Calculated properties

| compound | symmetry | functional | result |
|---|---|---|---|
| ZrCu4S4 | I-42m, tetragonal | PBEsol | onset energy of strong light absorption (abs. coeff. 10/μm) 2.194 eV; reflectance at 589 nm 37.15 %; index of refraction at 589 nm 4.097; extinction coefficient at 589 nm 0.308; index of refraction at 193 nm 2.478; extinction coefficient at 193 nm 1.713 |
| ordered Cd0.75Hg0.25S | Pm-3m, cubic | PBEsol | calculated VBM–CBM gap 0.00 eV |